DFT results

BiInSe2 [C2/m] was studied in r2SCAN+rVV10, where its average volume of bismuth atoms by Bader partitioning equals 38.6 Å3, its average volume of indium atoms by Bader partitioning equals 16.8 Å3 and its average volume of selenium atoms by Bader partitioning equals 32.6 Å3. Zr3Mn [P4/mmm] was studied in r2SCAN, where its average volume of zirconium atoms by Bader partitioning equals 21.4 Å3 and its average volume of manganese atoms by Bader partitioning equals 20.8 Å3.